Calculated properties

With r²SCAN, we obtain for Ta₄Co₄Si₇ (space group I4/mmm, #139) a calculated band gap of 0.0 eV.

With r²SCAN, we obtain for CuNiCr4S8 (space group F-43m) a density of 4.11 g/cm³, an energy above competing phases of -10 meV/atom, a cohesive energy of 4.20 eV/atom and a states at Fermi level of 0.17 per eV per atom.

With r2SCAN+D4, we obtain for NH₃S₄Cl₂ (space group P1̄, #2) a formation energy of -0.2 eV/atom.

With HSE, we obtain for PbBi4Te7 (space group P-3m1) a calculated band gap of 0.9 eV. As measured, it has a band gap of 0.2 eV.